Mg14 O16 Sr1 V1 in Pmmm | r2SCAN+U shifted to the HSE06 gap | calculated absorption onset relative to the band gap 2.50 eV | direct absorption onset at α = 10 μm⁻¹ 6.29 eV | optical absorption coefficient for vertical transitions at a wavelength of 589 nm 0.00 per μm | maximum theoretical PV efficiency for a 0.5-micrometer-thick absorber (direct absorption only) 0.4 %